DFT results

| Crystal | System | Method | Remark | Nuclear quadrupole coupling constant C_Q of ⁷¹Ga [MHz] |
|---|---|---|---|---|
| amorphous InGaZnO4 of low density (4.75 g/cm³) | Ga atom (bonded to 4 O at 1.82 to 1.88 Å) (the higher in coupling of 2 such), defect-free, quenched sample 4 | r²SCAN with semicore states | such values missed their lab check; a learned potential made the glass; the sign means little, as η is near 1 | 17.5 |